intermetallic TaPtCoZn in F-43m, No. 216 by GGA-PBEsol (remark: not the ground state) → magnetic moment per atom 0.38 Bohr magnetons per atom
MnCoP2 (manganese cobalt phosphide) in P4/mmm, No. 123, at 6 GPa by r²SCAN → density of states within about 0.4 eV of the Fermi energy 0.724 states/eV per atom, polycrystalline shear modulus in the Voigt-Reuss-Hill approximation 97.90 GPa, Young's modulus (Voigt–Reuss–Hill average) 259.4 GPa, Poisson's ratio (Voigt–Reuss–Hill average) 0.325, longitudinal wave velocity of the polycrystalline aggregate 7.306 km s⁻¹, polycrystalline shear wave velocity 3.720 km s⁻¹
intermetallic MnAu6Ag2 in C2/m, No. 12 by LDA (VWN) → density of states within about 0.2 eV of the Fermi energy 0.316 states/eV per atom, spin polarization P close to the Fermi level -6.08 %, largest single-site spin moment (m_max) 4.007 Bohr magnetons
intermetallic MnNi10 in C2/m, No. 12 by PET-OMat-S (machine-learned potential) (remark: without LO-TO splitting) → top zone-centre optical mode 276 cm-1
Sc4AlInSi4 (scandium aluminum indium silicide) in P4/m, No. 83, +2.25% shear strain between [110] and [001] by GGA-PBEsol → R at 589 nm 52.92 %, real part of the complex refractive index at 589 nm 3.973, extinction coefficient at 589 nm 3.004, real part of the complex refractive index at 193 nm 1.433, extinction coefficient at 193 nm 2.661
Fr2HfH6 (francium hafnium hydride) in P-3m1, No. 164 by r²SCAN → formation energy from the elements -0.17 eV/atom
CaSbO3 in R-3, No. 148 by HSE → theoretical energy band gap 2.54 eV
intermetallic V2RhPt in P4/mmm, No. 123 by GW (G0W0 from PBE) → theoretical energy band gap 0.00 eV
Ga2BN3 in Imm2, No. 44, at 2.5 GPa by HSE → average electron effective mass 0.31 mₑ
intermetallic EuAgAl3 in I4mm, No. 107 by HSE → lowest ω_opt(Γ) (< 0 if imaginary) 88.13 cm-1
PdAgCuO4 in Imma by GGA-PBEsol → density of states within about 0.4 eV of the Fermi energy 0.481 states/eV per atom
intermetallic VNi5 in C2/m, No. 12, on the lattice of TiNi5 by GGA-PBEsol → density of states within about 0.2 eV of the Fermi energy 1.087 states/eV per atom
Y2CBrCl in Cm, No. 8, Cm order by rev-vdW-DF2 (remark: doubtful) → orientationally averaged effective hole mass (harmonic average) 1.037 mₑ
UPt5Al2 in I4/mmm by r2SCAN-L → density of states within about 0.2 eV of the Fermi energy 0.695 states/eV per atom, spin polarization P close to the Fermi level 64.18 %, largest single-site spin moment (m_max) 2.212 Bohr magnetons
HfZrTi2As2 (hafnium zirconium titanium arsenide) in Cmmm, No. 65 by PBEsol+DMFT → theoretical energy band gap 0.00 eV
HgSe (mercury selenide) in R3m, No. 160, on the lattice of CdSe by GGA-PBEsol → K0 59 GPa [experimental value: unstrained HgSe (zincblende, F-43m): bulk modulus = 50 GPa]
Mo4Se3 (molybdenum selenide) in R-3m, No. 166 by r²SCAN → formation energy from the elements 0.10 eV/atom
intermetallic Ti2Nb3Ru5 in P4/mmm, No. 123 by SOGGA → volume 14.8 A^3/atom
CsClF in I4/mmm, No. 139 by SevenNet-0 (machine-learned potential) (remark: without LO-TO splitting) → top zone-centre optical mode 370 cm-1
SrTiN2O8 in C2/c, No. 15 by r²SCAN → lattice constant a 16.28 Å, cell parameter along the b axis 4.824 Å, c 7.771 Å, theoretical density 3.504 g/cm3, average nearest-neighbour interatomic distance 1.505 Å, β (conventional cell) 115.1 degrees
TaMoWReSe8 in Pmm2, No. 25 by SCAN (remark: doubtful: it includes the strain energy of another functional's geometry) → formation energy from the elements -0.54 eV/atom
BaAg2GeSSe3 in Cm, No. 8 by r2SCAN-L → formation energy from the elements -0.83 eV/atom
CH4N2O in P21212, No. 18, at 0.5 GPa by HSE06+D3(BJ) → theoretical Eg^dir 7.169 eV, orientationally averaged effective hole mass (harmonic average) 2.832 mₑ
Ba2HfZrF12 (barium hafnium zirconium fluoride) in C222, No. 21 by PET-MAD-S 1.6 (machine-learned potential) → formation energy from the elements -4.20 eV/atom
intermetallic Mo8Al in C2/m, No. 12 by r²SCAN → volume 15.6 A^3/atom
intermetallic La2Ni4ZnAl3 in P-4m2, No. 115 by vdW-DF (remark: doubtful: it includes the strain energy of another functional's geometry) → formation energy from the elements -0.50 eV/atom
SbPSe4 in P-1, No. 2 by rev-vdW-DF2 → volume 26.9 A^3/atom
Ca2LaNaSe4 (calcium lanthanum sodium selenide) in Cmmm, No. 65, on the lattice of Ca2LaAgSe4 by HSE12s → theoretical Eg^dir 2.796 eV
InCuAl2O4 in P-6m2, -1.5% uniaxial strain along [11-20] by GGA-PBEsol → volume 10.7 A^3/atom
Pb2Zn3S2Se3 in Imm2, No. 44 by r²SCAN → lowest ω_opt(Γ) (< 0 if imaginary) -42.11 cm-1
TiWPt2Al4 in Pmm2 by optB88-vdW (remark: doubtful: it includes the strain energy of another functional's geometry) → formation energy from the elements -0.49 eV/atom
C6H22Br4N2Sn in P-1, No. 2, at 3 GPa by r²SCAN → orientationally averaged effective hole mass (harmonic average) 2.292 mₑ